Simulation summary

hexagonal W3ReS4Se4 [No. 187]; PBE+D3(BJ); volume: 18.6 Å³/atom
rhombohedral Ti2NbTa2C5 [No. 160], uniaxial strain ε = -3% along [0001]; PBEsol; mean transverse strain: 0.756 %
monoclinic Ag2CoP2O7 [No. 15]; PBE+U; largest spin moment on one atom: 2.730 μB
NiSi2 [Fm-3m], -0.75% uniaxial strain along [110]; PBE; density of states within about 0.2 eV of the Fermi level: 0.303 states/eV per atom; mean Fermi velocity: 6.840 10⁵ m/s; energy relative to the unstrained cell: 0.274 meV/atom; uniaxial stress, positive in tension: -0.933 GPa